DFT results

HSE06@PBE gives Li₂PbMgP₂O₈ (space group P-3) a theoretical band gap of 6.47 eV.
GGA-PBE predicts that cesium lead tribromide (space group Amm2) has a theoretical band gap of 1.75 eV.
GGA-PBEsol predicts that K₂NiO₂ (space group I4/mmm) has a theoretical band gap of 0.68 eV.
HSE06@PBE predicts that tungstic oxide (space group Pm-3m) (under biaxial strain of +2.4% in the (001) plane) has a theoretical band gap of 2.02 eV. Experimentally, WO3 (P21/c) has a band gap of 2.8 eV (n-type).